DFT results

Crystal & Theory & Electrical resistivity of a square nanowire 8 nm wide at room temperature (r2SCAN) [μΩ·cm] \\
\hline
Hf2TlC MAX phase & DFT-r2SCAN & 19.5 \\